We ran PBEsol on P grain-boundary diffusion in the (202̄1)[12̄10] symmetric tilt GB of HCP Ru (remark: the same calculation in r2SCAN missed its lab check) and found that its energy of the segregated solute minus that at its most stable site in bulk Ru is -1.32 eV.